CHF3 adsorbate on the (0001) surface of α-quartz SiO2 with a geminal silanol coverage of 9.7 per nm², molecular adsorbate, areal density 0.70 nm⁻²
functional: r2SCAN+rVV10
remark: this method missed its lab check
ΔE_ads (negative means binding): -0.28 eV